## amorphous Al2O3 with 7.2 OH per nm², carrying the product of O-H* + Mo(NtBu)2(NMe2)2 → O-Mo(NtBu)2(NMe2)* + HNMe2, reaction Mo(NtBu)2(NMe2)* + H2 → MoH(NtBu)(NHtBu)(NMe2)*, 2.22 nm² cell, gas at 10 Pa
transition-state theory on optB88-vdW//r²SCAN+rVV10 results
remark: not checked against measurements; one patch of a glass that a learned potential made; the precursor's own reaction is doubtful; the product can fall back, so it assumes a further step that takes 1 s; the slab has a lower form; with estimated vibrations
log10 of the net rate per site in s⁻¹ at 150 °C, ignoring competing reactions: -16.4
log10 of the net rate per site in s⁻¹ at 250 °C, ignoring competing reactions: -12.9
log10 of the net rate per site in s⁻¹ at 350 °C, ignoring competing reactions: -11.8
log10 of the net rate per site in s⁻¹ at 450 °C, ignoring competing reactions: -11.8

## NH2/NH-terminated amorphous Si3N4 (4.3 NH2/nm², 4.3 NH/nm²), reaction C6H4N3* + H2O → benzotriazole + OH* at a full inhibitor layer of benzotriazole (bound by benzotriazole + NH2* → C6H4N3* + NH3; 3.4 per nm²), 1.16 nm² cell, gas at 10 Pa
transition-state theory on r²SCAN+rVV10 results
remark: this method missed its lab check on layers' densities and losses; its edge-sharing tetrahedra may be unusually reactive; one patch of a glass that a learned potential made; the loss may only thin the layer; the saddle covers only part of the step; the slab has a lower form; the top comes before the co-reactant splits
log10 of the net rate per site in s⁻¹ at 150 °C, ignoring competing reactions: -14.1
log10 of the net rate per site in s⁻¹ at 250 °C, ignoring competing reactions: -11.5
log10 of the net rate per site in s⁻¹ at 350 °C, ignoring competing reactions: -9.6
log10 of the net rate per site in s⁻¹ at 450 °C, ignoring competing reactions: -8.3

## amorphous SiO2 with 4.1×10¹⁴ OH/cm², reaction O-H* + SiH4 → O-SiH3* + H2, 1.45 nm² cell, gas at 10 Pa
transition-state theory on rev-vdW-DF2//r²SCAN+rVV10 results
remark: this method missed its lab check on sticking probabilities; one patch of a glass that a learned potential made; the slab has a lower form
log10 of the net rate per site in s⁻¹ at 150 °C, ignoring competing reactions: -12.0
log10 of the net rate per site in s⁻¹ at 250 °C, ignoring competing reactions: -9.5
log10 of the net rate per site in s⁻¹ at 350 °C, ignoring competing reactions: -7.8
log10 of the net rate per site in s⁻¹ at 450 °C, ignoring competing reactions: -6.6

## bare Ru(0001) slab, reaction Hf(OtBu)4 → Hf(OtBu)3* + OtBu* (Hf(OtBu)4 = tetrakis(tert-butoxo)hafnium) at a full inhibitor layer of trimethoxy(propyl)silane (bound by Si(nPr)(OMe)3 → SiC6H15O3* + ½ H2; 1.9 per nm²), 1.57 nm² cell, gas at 10 Pa
transition-state theory on optB88-vdW//r²SCAN+rVV10 results
remark: not checked against measurements; from a constrained structure, not a true saddle; the final products' energy is unknown; the inhibitors move aside, over an unknown barrier; with estimated vibrations
log10 of the net rate per site in s⁻¹ at 150 °C, ignoring competing reactions: -38.8
log10 of the net rate per site in s⁻¹ at 250 °C, ignoring competing reactions: -32.4
log10 of the net rate per site in s⁻¹ at 350 °C, ignoring competing reactions: -28.0

## bare W(110), reaction MoCl5 → MoCl4* + Cl* at a full inhibitor layer of 1-hexyne (bound by BuCCH → C6H9* + ½ H2; 5.4 per nm²), 1.48 nm² cell, gas at 10 Pa
transition-state theory on r²SCAN+rVV10 results
remark: not checked against measurements; an unconfirmed saddle; the adsorbed precursor is ionized, so this holds only at about one per cell; the product can fall back, so it assumes a further step that takes 1 s; the top may be a constrained point on the way into the layer; with estimated vibrations
log10 of the net rate per site in s⁻¹ at 250 °C, ignoring competing reactions: -13.2
log10 of the net rate per site in s⁻¹ at 400 °C, ignoring competing reactions: -13.4
log10 of the net rate per site in s⁻¹ at 550 °C, ignoring competing reactions: -13.5